{"formula": "Ge(100)-(2×1) surface made up of H–Ge–Ge–SH dimers with all SH groups on one side of the row", "case": "band of the S-H stretch of weakly hydrogen-bonded SH bonded to Ge (one mode per cell) at the reacting site before the step S-H* + HfCl4 → S-HfCl3* + HCl, 1.3 nm² per periodic cell", "xc": "rev-vdW-DF2", "mean length of the stretching bonds [Å]": 1.365}
{"formula": "bixbyite indium oxide", "case": "Va_In-Va_O, at the In site with 6 O neighbors (average distance 2.19 Å), spin moment 1 μB in the 0 charge state and 0 μB in the -1 charge state", "xc": "r²SCAN", "remark": "one charge is never the lowest (negative U); the host also self-traps holes; from an extrapolated curve; such barriers missed their lab check, and real ones can be far lower", "classical capture barrier from the configuration-coordinate curves (hole capture at charge -1) [eV]": 0.04}
{"formula": "Al-Sb bond breaking by HCl(aq) in AlSb modeled as an Al(OH)2(H2O)-SbH2 cluster", "case": "3 additional explicit water molecules, 1 M preassociated etchant, incoming ligand binds to the metal first", "xc": "ωB97M-V/C-PCM//B3LYP-D4", "remark": "this method missed its lab check; the metal has fewer neighbors than in many solids, so may react far more easily than its film; the metal may hold too few waters; ωB97M-V's barriers on metals are below measured ones", "Gibbs energy barrier at 25 °C (largest rise from the reactants or any minimum reached first) [kJ/mol]": 31.0, "log10 of the Eyring rate per bond in s⁻¹ (25 °C, 1 mol/L of preassociated etchant)": 7.4}
{"formula": "GaSb (F-43m) with C on 1.56% of the Sb sites (2.7×10²⁰ cm⁻³)", "case": "periodic array of neutral dopants, at the undoped r2SCAN+rVV10 lattice, no spin-orbit coupling", "xc": "LAK on r2SCAN geometries", "remark": "not checked against measurements", "dopant scattering potential for holes (rms matrix element times cell volume, between states 0.45 Å⁻¹ apart and 0.22 eV from the band edge) [eV Å³]": 18}
{"formula": "wurtzite ZnO", "sg": "P63mc", "case": "Nb on Zn's site, in its lowest form at each charge", "xc": "HSE", "remark": "not checked against measurements", "relaxation volume (charge +3, Fermi level at the valence band top) [Å³]": 19.1, "relaxation volume (charge +3, Fermi level at the conduction band bottom) [Å³]": 26.9, "slope of the formation energy with tensile biaxial strain in the (001) plane (charge +3, Fermi level at the valence band top) [meV/%]": -271, "slope of the formation energy with tensile strain under uniaxial stress along [100] (charge +3, Fermi level at the valence band top) [meV/%]": -76}
{"formula": "single Ni adatom on Cu(111) with both in-plane lattice constants reduced by 3%", "xc": "RPBE", "remark": "the same calculation in r2SCAN+rVV10 missed its lab check on metal adatoms; functionals disagree on its spin", "adsorption energy from the free atom (negative if bound) [eV]": -2.567}
{"formula": "a-Si3N4 surface at coverages of 4.3 nm⁻² for NH2 and 4.3 nm⁻² for NH", "case": "etch step (*N)3Si(OH) + H2O(g) → (*N)2Si(OH)2 + *NH (H2O breaking the Si-N back bond, with a neighbouring group of the surface as the proton's relay), reacting Si: initial d(Si-O) = 1.65 Å, d(Si-N) = 1.73, 1.78, 1.79 Å, 1.73 Å bond broken, 1.16 nm² supercell", "xc": "transition-state theory on rev-vdW-DF2//r2SCAN+rVV10", "remark": "r2SCAN+rVV10 missed its lab check on barriers; a lower path may exist; its edge-sharing tetrahedra may be unusually reactive; one patch of a glass that a learned potential made; one site of one small amorphous model; the surface is metastable, as it has a lower form", "log10 of the rate of crossing the barrier in s⁻¹ (from the gas at 1 Torr, per free site, 250 °C)": -10.9, "log10 of the rate of crossing the barrier in s⁻¹ (from the gas at 1 Torr, per free site, 600 °C)": -6.3, "log10 of the rate constant of crossing the barrier in s⁻¹ (from the adsorbed state, 25 °C)": -20.3, "log10 of the rate constant of crossing the barrier in s⁻¹ (from the adsorbed state, 250 °C)": -6.5, "log10 of the rate constant of crossing the barrier in s⁻¹ (from the adsorbed state, 600 °C)": 0.8}
{"formula": "interstitial O near the interface of Al2O3 on GaN(0001)", "case": "0.0 Å into the GaN from interface 2, the N face, (000-1), of GaN against Al2O3, bonded to 3 Ga at charge +2, bonded to 3 Al at charge -2", "xc": "HISS", "remark": "one site in one model; includes a wider rearrangement of the stack; the defect moves or rebonds away from this site; its depth differs with its charge; the same calculation in HSE06 missed its lab check", "transition level above valence band of GaN (+2/0) [eV]": 1.74}
{"formula": "the reaction (CH3)3CNH2* → CH3C(CH2)(CH3)NH2* + H* on Ru(0001) precovered with 2.9 PF3 per nm²", "case": "1.02 nm² cell", "xc": "r2SCAN+rVV10//rev-vdW-DF2", "remark": "the same calculation in rev-vdW-DF2 missed its lab check on clean surfaces' barriers; any barrier to entering the layer is left out", "energy of the transition state relative to the gas-phase reactant [eV]": -1.15}
{"formula": "all-amorphous HfO2-on-InGaZnO4 stack", "case": "added F atom (bonded to 2 Hf at 2.06 to 2.26 Å with an angle of 119°; 2.7 Å into the amorphous HfO2 from the interface) at an O vacancy with added 2 F (charge +2; 0.9 Å into the amorphous HfO2 from the interface) in a stack", "xc": "HSE06 ΔSCF", "remark": "atoms' shifts narrowly missed their lab check; one small model of the interface; includes a wider rearrangement of the stack; atoms move off their sites", "core-level F 1s binding energy (on a scale that puts the mean O 1s line of the amorphous HfO2 at 531 eV, calibrated to one measured line of each element) [eV]": 686.17}
{"formula": "(101)-oriented alpha-cristobalite SiO2 with 4.9 Q3 Si-OH surface sites per nm²", "case": "band of the O-H stretch of weakly hydrogen-bonded OH bonded to Si (the lower in wavenumber of 2 such; 2 modes per cell) at the reacting site before the step O-HfCl3* + Me2NNH2 → O-HfCl2(NHNMe2)* + HCl (earlier: HfCl4 binds at O-H and loses Cl as HCl), 1.6 nm² per periodic cell", "xc": "GGA-PBEsol", "remark": "such values missed their lab check in r2SCAN+rVV10", "harmonic wavenumber (intensity-weighted mean) [cm-1]": 3518}
{"formula": "subsurface interstitial F under the Si/Ti-terminated TiSi(210) surface", "case": "axes b < c < a, 1.0 F atoms/nm², most stable site up to 2.15 Å deep", "xc": "rev-vdW-DF2", "remark": "a host atom moved far off its site", "largest displacement of a host atom [Å]": 1.26, "strain energy of the host lattice [eV]": 1.52}
{"formula": "aluminum nitride", "case": "S_N-Va_Al, lowest-energy configuration for each charge state", "xc": "HSE", "remark": "not checked against measurements", "change in formation energy at a hydrostatic volume change of -1.5% (charge -1, Fermi level at the valence band top) [meV]": 213, "change in formation energy at a hydrostatic volume change of +1.5% (charge -1, Fermi level at the valence band top) [meV]": -223, "change in formation energy at -2% biaxial strain in the (001) plane (charge -1, Fermi level at the valence band top) [meV]": 519, "change in formation energy at +2% biaxial strain in the (001) plane (charge -1, Fermi level at the valence band top) [meV]": -668, "change in formation energy at -1% strain under uniaxial stress along [100] in the most favourable orientation (charge -1, Fermi level at the valence band top) [meV]": 73, "change in formation energy at +1% strain under uniaxial stress along [100] in the most favourable orientation (charge -1, Fermi level at the valence band top) [meV]": -130}
{"formula": "amorphous In-Ga-Zn oxide (In:Ga:Zn = 3:2:1)", "case": "O atom (bonded to 2 In, 1 Ga and 1 Zn; 3.27 Å from the defect) at an O vacancy holding two H (charge +2; as one H on metal and a hydroxyl; the missing O was bonded to 2 In and 2 Ga; nearest metals Ga at 1.7 Å, In at 2.3 Å, In at 2.4 Å, Ga at 2.6 Å and In at 3.5 Å)", "xc": "LAK on r2SCAN geometries", "remark": "such values missed their lab check; a learned potential made the glass; the sign means little, as η is near 1", "quadrupole coupling C_Q of ¹⁷O [MHz]": 2.13}
{"formula": "amorphous In-Zn oxide (In:Zn = 1:2)", "case": "Zn atom (bonded to 4 O; 2.35 Å from the defect) at an O vacancy holding two H (charge +2; as one H on metal and a hydroxyl; the missing O was bonded to 1 In and 3 Zn; nearest metals Zn at 1.9 Å, Zn at 2.0 Å, In at 2.2 Å, Zn at 2.2 Å and Zn at 2.8 Å)", "xc": "r²SCAN", "remark": "such values missed their lab check; a learned potential made the glass", "quadrupole coupling C_Q of ⁶⁷Zn [MHz]": 30.9, "field-gradient asymmetry η": 0.52}
{"formula": "cubic boron arsenide", "sg": "F-43m, no. 216", "case": "As_B-Va_B, lowest-energy configuration for each charge state", "xc": "HSE", "remark": "the spin is unsure; not checked against measurements", "transition level above the valence band top at a hydrostatic volume change of -1.5% (+1/0) [eV]": 0.278, "transition level above the valence band top at a hydrostatic volume change of +1.5% (+1/0) [eV]": 0.319, "transition level above the valence band top at -2% biaxial strain in the (001) plane in the most favourable orientation (+1/0) [eV]": 0.228, "transition level above the valence band top at +2% biaxial strain in the (001) plane in the most favourable orientation (+1/0) [eV]": 0.136, "transition level above the valence band top at -1% strain under uniaxial stress along [110] in the most favourable orientation (+1/0) [eV]": 0.188, "transition level above the valence band top at +1% strain under uniaxial stress along [110] in the most favourable orientation (+1/0) [eV]": 0.248}
{"formula": "MgZnO2 (Pmc21) with 6.25% of the Zn sites occupied by Sb (1.3×10²¹ cm⁻³)", "case": "ordered alloy, periodic neutral dopants, undoped r2SCAN lattice, site symmetry m, no SOC", "xc": "HSE06 on r2SCAN geometries", "remark": "not checked against measurements; another form is close in energy, and other methods may prefer it", "mean energy of the second-lowest Sb p level in the conduction band (above the valence band edge) [eV]": 6.15, "bottom of the second-lowest Sb p level in the conduction band (above the valence band edge) [eV]": 6.10, "top of the second-lowest Sb p level in the conduction band (above the valence band edge) [eV]": 6.21, "filling of the second-lowest Sb p level in the conduction band [%]": 0.0, "share on Sb of the second-lowest Sb p level in the conduction band [%]": 35}
{"formula": "S substituting for O near the interface of amorphous HfO2 on single-layer MoS2", "case": "distance to interface 2 = 0.9 Å, in a-HfO2, Hf coordination number 3", "xc": "TASK", "remark": "one site in one model; one charge is only metastable; includes a wider rearrangement of the stack; not converged with the cell's size; an unsure charge correction; the same calculation in HSE06 missed its lab check", "transition level above valence band of monolayer MoS2 (+6/+4) [eV]": 1.90}
{"formula": "gaseous ZrCpH3", "case": "name: (cyclopentadienyl)trihydridozirconium", "xc": "binary-encounter-Bethe (BEB) theory on G0W0 levels//ωB97X-D3(BJ)", "remark": "not checked against measurements", "total electron-impact ionization cross section at 10 eV [Å²]": 0.0588, "total electron-impact ionization cross section at 12 eV [Å²]": 1.57, "total electron-impact ionization cross section at 15 eV [Å²]": 4.03, "total electron-impact ionization cross section at 20 eV [Å²]": 8.17, "total electron-impact ionization cross section at 30 eV [Å²]": 13.6, "total electron-impact ionization cross section at 50 eV [Å²]": 17.6}
{"formula": "amorphous Ga-Zn oxide (Ga:Zn = 5:1)", "case": "O atom (bonded to 3 Ga; 3.20 Å from the defect) at an O vacancy holding one H (charge -1; as H on metal; the missing O was bonded to 2 Ga and 2 Zn; nearest metals Zn at 1.6 Å, Ga at 1.8 Å, Ga at 2.1 Å, Zn at 2.2 Å and Ga at 3.2 Å)", "xc": "HSE06 on r2SCAN geometries", "remark": "such values missed their lab check; a learned potential made the glass; metals trap two of the electrons", "quadrupole coupling C_Q of ¹⁷O [MHz]": 5.84}
{"formula": "gallium nitride", "case": "Cd_Ga-Mn_Ga, charge 0, spin 3/2, about Cs symmetry, nucleus: Ga with 4 N at 1.94 to 1.95 Å, 3.22 Å from the atom with the most spin, mean of 2 alike", "xc": "DD-PBE0 on HSE06 geometries", "quadrupole coupling eQVzz/h of ⁶⁹Ga [MHz]": 4.15, "net spin on the atom (in its Voronoi cell) [electrons]": 0.013}
{"formula": "amorphous InGaZnO_x (In/Ga/Zn molar ratio 5/1/6)", "case": "O atom (neighbours Zn at 2.01 Å (which has 4 O), In at 2.09 Å (4 O), In at 2.24 Å (5 O), In at 2.30 Å (6 O); 2.6 Å from the defect) at an O vacancy holding one H (charge +1; as H on metal; the missing O was bonded to 3 In and 1 Zn; nearest metals Zn at 2.0 Å, In at 2.3 Å, In at 2.4 Å, In at 2.8 Å and In at 2.8 Å)", "xc": "r²SCAN", "remark": "such values missed their lab check; a learned potential made the glass", "quadrupole coupling C_Q of ¹⁷O [MHz]": 3.26, "field-gradient asymmetry η": 0.76}
{"formula": "rutile tin dioxide", "sg": "P42/mnm, no. 136", "case": "Cd_Sn defect, M_tot = 1 μ_B at q = -1, M_tot = 0 μ_B at q = -2", "xc": "DD-r2SCAN", "remark": "from an extrapolated curve; such barriers missed their lab check, and real ones can be far lower", "classical capture barrier from the configuration-coordinate curves (hole capture at charge -2) [eV]": 0.52}
{"formula": "bare Cu2O(111)", "case": "etch step *Cu + *OH + HBr(g) → *Cu-Br + H2O(g) (HBr turning OH into H2O; once the site has reacted with 1 HBr), 1.24 nm² cell", "xc": "r2SCAN+rVV10", "remark": "not checked against measurements; a barrierless path may exist; a higher saddle may lie on the way; the saddle covers only a later part of the step; the surface is metastable, as it has a lower form", "activation barrier (from the adsorbed state) [eV]": 0.29, "transition-state energy (relative to the separated reactants) [eV]": -0.57, "overall barrier (largest rise from any state to a later one, desorption included) [eV]": 0.79}
{"formula": "antipolar orthorhombic ZrO2 (space group Pbca) with substitutional magnesium at 3.12% of cation sites, charge-compensating vacancies at 1.56% of O sites and uncompensated vacancies at another 3.12% of O sites", "case": "fully relaxed, single Zr31MgO61 SQS", "xc": "r²SCAN", "remark": "not checked against measurements", "energy relative to the polar Pca21 phase [meV per formula unit]": -6.9}
{"formula": "CH3CHOH(a) → CH3COH(a) + H(a) on the Pt(111) facet", "xc": "r2SCAN+rVV10//rev-vdW-DF2", "remark": "the same calculation in rev-vdW-DF2 missed its lab check", "activation barrier from the adsorbed reactant [eV]": 0.42}
{"formula": "3C-SiC(001)-2×1, otherwise covered with H", "case": "reaction F* + H* → HF(g) (recombinative desorption) at the two atoms of one dimer (Si-F and Si-H), in-plane supercell area 1.52 nm²", "xc": "RPBE//r2SCAN+rVV10", "remark": "r2SCAN+rVV10 missed its lab check on barriers; no saddle was found", "activation barrier [eV]": 3.64}
{"formula": "sapphire (alumina)", "case": "F_O-Zr_Al, charge +1, spin 1/2, about C1 symmetry, nucleus: Al with 6 O at 1.84 to 2.00 Å, 3.56 Å from the atom with the most spin", "xc": "PBEsol on HSE06 geometries", "remark": "the isotropic part lacks core polarization", "isotropic ²⁷Al hyperfine coupling a [MHz]": 24.4, "axial ²⁷Al hyperfine coupling b (A∥ = a + 2b) [MHz]": 1.25}
{"formula": "amorphous oxide of In and Zn in the atomic ratio 5:1", "case": "In atom (bonded to 5 O; 3.00 Å from the defect) at an O vacancy with one H 2.3 Å away (charge -1; as H on metal; the missing O was bonded to 1 In and 2 Zn; the metals nearest to the vacant site are Zn at 1.5 Å, Zn at 1.6 Å, In at 1.8 Å, In at 3.0 Å and In at 3.7 Å)", "xc": "r²SCAN", "remark": "not checked against measurements; a learned potential made the glass; it may ionize in a larger cell; metals trap two of the electrons, and in HSE06 such forms are almost never as stable as charge +1; without the cell's charged background, about 0.2 eV higher per unit of positive charge; with the core hole its sign may differ", "initial-state In 1s binding-energy shift (relative to its element's mean in the defect-free film) [eV]": 0.36, "initial-state In 1s binding-energy shift (relative to the same atom without the defect) [eV]": 0.02}
{"formula": "H_Si defect 3.3 Å beneath the Ni/Si-terminated (010) surface of NiSi", "case": "b < a < c, H relaxed to the side of the vacancy, includes forming the vacancy", "xc": "rev-vdW-DF2", "remark": "this method missed its lab check on pure metals", "substitution energy (H taken from gaseous ½ H2, Si returned to solid Si) [eV]": 1.64, "segregation energy (from the like site 5.0 Å deep, negative if this site is favored) [eV]": 0.07}
{"formula": "gas-phase dissociative ionization e⁻ + BMe3(OMe2) → BMe3⁺ + Me2O + 2 e⁻", "xc": "ωB97M-V//ωB97X-D3(BJ)", "remark": "not checked against measurements", "thermochemical threshold energy at 0 K [eV]": 9.97}
{"formula": "ordinary Ge–Ge bond in the vicinity of the interface of nitrided GeO2 with (001) germanium", "case": "1.1 Å into the Ge from interface 2, total charge 0, reaction: among the atoms of Ge-Ge + NH3, a step that breaks Ge-N, Ge-Ge and N-H and forms Ge-H, Ge-H, Ge-O and Ge-N", "xc": "r2SCAN + harmonic transition-state theory", "remark": "one path at one site in one model; a more direct path may be much lower; an end point may not be fully relaxed; more than one step, with one saddle converged; only H's modes are counted; no tunnelling; not checked against measurements", "kinetic isotope effect on the reverse rate, hydrogen over deuterium (at 125 °C)": 1.8, "kinetic isotope effect on the reverse rate, hydrogen over deuterium (at 400 °C)": 1.6}